Within HSE12s, a neutral In vacancy (next to 4 In and 8 Ti) in Ti5In3 (Cmmm) (32-atom cell) is found to have an electronic DOS in a window of about ±0.4 eV centered on the Fermi energy of 0.793 states/eV per atom. A neutral gallium monovacancy in MgPd2Ga (Fm-3m, #225) (32 atoms per supercell) was studied in r²SCAN, where its electronic DOS in a window of about ±0.4 eV centered on the Fermi energy equals 0.401 states/eV per atom. Within GGA-PBEsol, a neutral zinc monovacancy in MgNbZn2 (P4/mmm, #123) (32 atoms per supercell) is found to have an electronic DOS in a window of about ±0.4 eV centered on the Fermi energy of 0.365 states/eV per atom. NiAs-type AlAs was studied in PBEsol+D3(BJ), where its electronic DOS in a window of about ±0.4 eV centered on the Fermi energy equals 0.231 states/eV per atom. Within DFT-LDA, a neutral titanium-on-nickel antisite defect in TiNiAl2 (P4/mmm, #123) (32 atoms per supercell) is found to have an electronic DOS in a window of about ±0.4 eV centered on the Fermi energy of 0.654 states/eV per atom. A neutral Ni vacancy (site 3 of 4) in Mn2Ni9Sb (P4/mmm) (48-atom cell) was studied in GGA-PBEsol, where its electronic DOS in a window of about ±0.4 eV centered on the Fermi energy equals 1.029 states/eV per atom, its spin polarization around the Fermi energy equals 10.29 %, its net spin magnetic moment per cell equals 37.2 μ_B and its maximum atom-resolved spin moment equals 3.192 μ_B. Within revTPSS, Mo2W3Al (Cm, #8) is found to have an electronic DOS in a window of about ±0.4 eV centered on the Fermi energy of 0.560 states/eV per atom. Within r²SCAN, molybdenum-site scandium in WC-type MoN (Sc doping level: 25%) is found to have an electronic DOS in a window of about ±0.4 eV centered on the Fermi energy of 0.269 states/eV per atom. Within HSE, Ti2Mo6CN3 (C2) is found to have an electronic DOS in a window of about ±0.4 eV centered on the Fermi energy of 0.353 states/eV per atom. Within HSE, vanadium-site iron in D022 VAl3 (1 out of 9) is found to have an electronic DOS in a window of about ±0.4 eV centered on the Fermi energy of 0.105 states/eV per atom, a spin polarization around the Fermi energy of 24.82 %, a net spin magnetic moment per cell of 2.322 μ_B and a maximum atom-resolved spin moment of 2.808 μ_B. Scandium-site titanium in Sc2Ni3Zn (P63/mmc, #194) (1 out of 12) was studied in MS-PBEl, where its electronic DOS in a window of about ±0.4 eV centered on the Fermi energy equals 0.648 states/eV per atom. Within optPBE-vdW, SrPdNiZn (R3m) is found to have an electronic DOS in a window of about ±0.4 eV centered on the Fermi energy of 0.517 states/eV per atom.